First-principles data

Formula  Space group  Case  Method  Result
SrNiS<sub>3</sub>  P6<sub>3</sub>/mmc  -  PBEsol+DMFT  highest long-lived on-site d-electron moment in the paramagnetic (PM) phase 0.047 Bohr magnetons; instantaneous d-shell moment (maximum over sites) 1.099 Bohr magnetons
Heusler NbCo<sub>2</sub>Al  -  -  PBEsol+DMFT  highest long-lived on-site d-electron moment in the paramagnetic (PM) phase 0.544 Bohr magnetons; instantaneous d-shell moment (maximum over sites) 1.707 Bohr magnetons; ratio of the quasiparticle effective mass to the band mass 2.002
rocksalt NbC  Fm-3m  -  PBEsol+DMFT  highest long-lived on-site d-electron moment in the paramagnetic (PM) phase 0.068 Bohr magnetons; instantaneous d-shell moment (maximum over sites) 1.653 Bohr magnetons; ratio of the quasiparticle effective mass to the band mass 1.056
Ni2Al3  I4/mmm  -  PBEsol+DMFT  highest long-lived on-site d-electron moment in the paramagnetic (PM) phase 0.024 Bohr magnetons; instantaneous d-shell moment (maximum over sites) 0.927 Bohr magnetons; ratio of the quasiparticle effective mass to the band mass 1.101
CuNi  P-6m2  1 + 1 superlattice  PBEsol+DMFT  highest long-lived on-site d-electron moment in the paramagnetic (PM) phase 0.264 Bohr magnetons; instantaneous d-shell moment (maximum over sites) 1.002 Bohr magnetons; ratio of the quasiparticle effective mass to the band mass 2.011
HfPtCo4  F-43m  -  PBEsol+DMFT  highest long-lived on-site d-electron moment in the paramagnetic (PM) phase 0.670 Bohr magnetons; instantaneous d-shell moment (maximum over sites) 1.548 Bohr magnetons; ratio of the quasiparticle effective mass to the band mass 1.992
Au<sub>2</sub>NiGa  I4/mmm  -  PBEsol+DMFT  highest long-lived on-site d-electron moment in the paramagnetic (PM) phase 0.150 Bohr magnetons; instantaneous d-shell moment (maximum over sites) 0.970 Bohr magnetons; ratio of the quasiparticle effective mass to the band mass 1.480
HfCoPdIn  P4/nmm  -  PBEsol+DMFT  highest long-lived on-site d-electron moment in the paramagnetic (PM) phase 0.520 Bohr magnetons; instantaneous d-shell moment (maximum over sites) 1.459 Bohr magnetons; ratio of the quasiparticle effective mass to the band mass 1.720
MnRu<sub>2</sub>Sb  P4/mmm  -  PBEsol+DMFT  highest long-lived on-site d-electron moment in the paramagnetic (PM) phase 3.632 Bohr magnetons; instantaneous d-shell moment (maximum over sites) 3.784 Bohr magnetons
CrMoP<sub>2</sub>  P-6m2  2 + 2 superlattice  PBEsol+DMFT  highest long-lived on-site d-electron moment in the paramagnetic (PM) phase 0.348 Bohr magnetons; instantaneous d-shell moment (maximum over sites) 1.961 Bohr magnetons; ratio of the quasiparticle effective mass to the band mass 1.286
HfVTe<sub>4</sub>  P-3m1  2 + 2 superlattice  PBEsol+DMFT  highest long-lived on-site d-electron moment in the paramagnetic (PM) phase 1.669 Bohr magnetons; instantaneous d-shell moment (maximum over sites) 2.366 Bohr magnetons; ratio of the quasiparticle effective mass to the band mass 2.621
L12 CrPt<sub>3</sub>  -  -  PBEsol+DMFT  highest long-lived on-site d-electron moment in the paramagnetic (PM) phase 3.345 Bohr magnetons; instantaneous d-shell moment (maximum over sites) 3.631 Bohr magnetons
CuCo<sub>2</sub>Sn  P4/mmm  -  PBEsol+DMFT  highest long-lived on-site d-electron moment in the paramagnetic (PM) phase 0.546 Bohr magnetons; instantaneous d-shell moment (maximum over sites) 1.453 Bohr magnetons; ratio of the quasiparticle effective mass to the band mass 1.957
MnAsTe<sub>2</sub>  R-3m  4 + 4 superlattice  PBEsol+DMFT  highest long-lived on-site d-electron moment in the paramagnetic (PM) phase 4.017 Bohr magnetons; instantaneous d-shell moment (maximum over sites) 4.092 Bohr magnetons
Mn₂CoRhZn₄  P4/mmm, tetragonal  2/2 superlattice  PBEsol+DMFT  highest long-lived on-site d-electron moment in the paramagnetic (PM) phase 3.439 Bohr magnetons; instantaneous d-shell moment (maximum over sites) 3.581 Bohr magnetons
KFeO3  Pm-3m  -  PBEsol+DMFT  highest long-lived on-site d-electron moment in the paramagnetic (PM) phase 2.960 Bohr magnetons; instantaneous d-shell moment (maximum over sites) 3.232 Bohr magnetons